{"compound": "6-atom Cu cluster on α-SiO₂(101) (cristobalite) with a surface F density of 4.9 nm⁻²", "system": "putative global minimum, unreacted with the surface", "method": "HSE06+D3(BJ)//r2SCAN+rVV10", "remark": "the same calculation in r2SCAN+rVV10 missed its lab check", "binding energy per atom against isolated adatoms (positive if bound) [eV]": 1.59, "binding energy per atom against free atoms (positive if bound) [eV]": 1.81, "energy to split into adsorbed clusters of 4 and 2 atoms [eV]": 2.28}
{"compound": "Bi_3 cluster on graphene", "system": "putative global minimum, unreacted with the surface", "method": "rev-vdW-DF2", "remark": "the same calculation in r2SCAN+rVV10 missed its lab check", "binding energy per atom against isolated adatoms (positive if bound) [eV]": 1.71, "energy to detach one atom as an isolated adatom [eV]": 2.22, "binding energy per atom against free atoms (positive if bound) [eV]": 1.90}
{"compound": "2-atom Cu cluster on hydroxylated monoclinic HfO2(-111), with 2.3 terminal OH and 2.3 bridging OH per nm²", "system": "putative global minimum, unreacted with the surface", "method": "PBEsol", "remark": "the same calculation in r2SCAN+rVV10 missed its lab check", "binding energy per atom against isolated adatoms (positive if bound) [eV]": 1.17, "energy to detach one atom as an isolated adatom [eV]": 2.35, "energy per atom relative to the bulk metal [eV]": 1.69, "binding energy per atom against free atoms (positive if bound) [eV]": 2.38}
{"compound": "6-atom Ni cluster on θ-TaN(0001) with a full layer of NH in the sites of the next N", "system": "putative global minimum, unreacted with the surface", "method": "RPBE", "remark": "the same calculation in r2SCAN+rVV10 missed its lab check; a larger cell may hold a lower, longer shape; rests on an intact structure that is metastable against reacting with the surface; an idealized termination", "binding energy per atom against isolated adatoms (positive if bound) [eV]": 0.63, "energy to detach one atom as an isolated adatom [eV]": 1.27, "energy per atom relative to the bulk metal [eV]": 1.78, "binding energy per atom against free atoms (positive if bound) [eV]": 2.36, "energy to split into adsorbed clusters of 4 and 2 atoms [eV]": 1.60}
{"compound": "Ru_6 cluster on an h-BN monolayer", "system": "putative global minimum, unreacted with the surface", "method": "r2SCAN+rVV10", "remark": "this method missed its lab check", "binding energy per atom against isolated adatoms (positive if bound) [eV]": 2.68, "energy to detach one atom as an isolated adatom [eV]": 3.93, "energy per atom relative to the bulk metal [eV]": 3.10, "binding energy per atom against free atoms (positive if bound) [eV]": 3.57, "energy to split into adsorbed clusters of 4 and 2 atoms [eV]": 5.56, "energy to split into adsorbed clusters of 3 and 3 atoms [eV]": 5.54}
{"compound": "Mo5/Ag(111)", "system": "putative global minimum, unreacted with the surface", "method": "r2SCAN+rVV10", "remark": "this method missed its lab check; rests on an intact structure that is metastable against reacting with the surface; the program warned about an electronic state", "binding energy per atom against isolated adatoms (positive if bound) [eV]": 1.59, "energy to detach one atom as an isolated adatom [eV]": 1.83, "energy per atom relative to the bulk metal [eV]": 2.46, "binding energy per atom against free atoms (positive if bound) [eV]": 3.53, "energy to split into adsorbed clusters of 3 and 2 atoms [eV]": 1.94}
{"compound": "Ru_5 cluster on the clean MgO(100) surface", "system": "putative global minimum, unreacted with the surface", "method": "PBEsol", "remark": "the same calculation in r2SCAN+rVV10 missed its lab check", "binding energy per atom against isolated adatoms (positive if bound) [eV]": 2.99, "energy to detach one atom as an isolated adatom [eV]": 4.32, "energy per atom relative to the bulk metal [eV]": 3.10, "binding energy per atom against free atoms (positive if bound) [eV]": 4.67, "energy to split into adsorbed clusters of 3 and 2 atoms [eV]": 5.41}
{"compound": "nickel cluster (n = 4) on a monolayer WSe₂ support", "system": "putative global minimum, unreacted with the surface", "method": "r2SCAN+rVV10", "remark": "this method missed its lab check; rests on an intact structure that is metastable against reacting with the surface", "binding energy per atom against isolated adatoms (positive if bound) [eV]": 0.16, "energy to detach one atom as an isolated adatom [eV]": 0.21, "energy per atom relative to the bulk metal [eV]": 2.10, "binding energy per atom against free atoms (positive if bound) [eV]": 2.75, "energy to split into adsorbed clusters of 2 and 2 atoms [eV]": 0.48}
{"compound": "Ta3 adsorbed on clean wurtzite ZnO(101̄0)", "system": "lowest-energy configuration found, surface reaction allowed", "method": "r2SCAN+rVV10", "remark": "this method missed its lab check; may include a change of the surface itself; it reacts with the surface, and a lower structure may well be missing", "binding energy per atom against isolated adatoms (positive if bound) [eV]": 0.85, "energy per atom relative to the bulk metal [eV]": -0.26, "binding energy per atom against free atoms (positive if bound) [eV]": 8.57}
{"compound": "a 6-atom Rh cluster on bare α-Al2O3(0001)", "system": "lowest form found, unreacted with the surface", "method": "HSE06+D3(BJ)//r2SCAN+rVV10", "remark": "the same calculation in r2SCAN+rVV10 missed its lab check; the program warned about an electronic state; the flat form isn't level", "binding energy per atom against isolated adatoms (positive if bound) [eV]": 1.30, "binding energy per atom against free atoms (positive if bound) [eV]": 3.21, "energy to split into adsorbed clusters of 4 and 2 atoms [eV]": 2.42}
{"compound": "adsorbed Pd cluster of size n = 3 on Si(111) whose top Si atoms each carry one H", "system": "lowest-energy configuration found, surface reaction allowed", "method": "rev-vdW-DF2", "remark": "the same calculation in r2SCAN+rVV10 missed its lab check; it reacts with the surface, and a lower structure may well be missing", "binding energy per atom against isolated adatoms (positive if bound) [eV]": 0.24, "energy per atom relative to the bulk metal [eV]": 0.75, "binding energy per atom against free atoms (positive if bound) [eV]": 3.27}
{"compound": "Mo_4 cluster on the clean RuAl(110) surface", "system": "putative global minimum, unreacted with the surface", "method": "RPBE", "remark": "the same calculation in r2SCAN+rVV10 missed its lab check", "binding energy per atom against isolated adatoms (positive if bound) [eV]": 0.36, "energy to detach one atom as an isolated adatom [eV]": 0.61, "energy per atom relative to the bulk metal [eV]": 1.04, "binding energy per atom against free atoms (positive if bound) [eV]": 4.61, "energy to split into adsorbed clusters of 2 and 2 atoms [eV]": 1.22}
{"compound": "Cu2/Al(111)", "system": "putative global minimum, unreacted with the surface", "method": "PBEsol", "remark": "the same calculation in r2SCAN+rVV10 missed its lab check", "binding energy per atom against isolated adatoms (positive if bound) [eV]": 0.22, "energy to detach one atom as an isolated adatom [eV]": 0.45, "energy per atom relative to the bulk metal [eV]": 0.70, "binding energy per atom against free atoms (positive if bound) [eV]": 3.38}
{"compound": "Ti_2 cluster on the clean TiN(100) surface", "system": "putative global minimum, unreacted with the surface", "method": "r2SCAN+rVV10", "remark": "this method missed its lab check", "binding energy per atom against isolated adatoms (positive if bound) [eV]": 0.66, "energy to detach one atom as an isolated adatom [eV]": 1.33, "energy per atom relative to the bulk metal [eV]": 1.51, "binding energy per atom against free atoms (positive if bound) [eV]": 3.37}
{"compound": "adsorbed Rh cluster of size n = 4 on Rh(111)", "system": "putative global minimum, unreacted with the surface", "method": "r2SCAN+rVV10", "remark": "this method missed its lab check; the slab's magnetism may be an artefact; its magnetic state differs between methods", "binding energy per atom against isolated adatoms (positive if bound) [eV]": 0.67, "energy to detach one atom as an isolated adatom [eV]": 0.93, "energy per atom relative to the bulk metal [eV]": 0.95, "binding energy per atom against free atoms (positive if bound) [eV]": 4.83, "energy to split into adsorbed clusters of 2 and 2 atoms [eV]": 1.37}
{"compound": "copper cluster (n = 6) on a monolayer MoS₂ support", "system": "putative global minimum, unreacted with the surface", "method": "PBEsol", "remark": "the same calculation in r2SCAN+rVV10 missed its lab check", "binding energy per atom against isolated adatoms (positive if bound) [eV]": 0.91, "energy to detach one atom as an isolated adatom [eV]": 1.86, "energy per atom relative to the bulk metal [eV]": 1.37, "binding energy per atom against free atoms (positive if bound) [eV]": 2.71, "energy to split into adsorbed clusters of 4 and 2 atoms [eV]": 2.44, "energy to split into adsorbed clusters of 3 and 3 atoms [eV]": 2.66}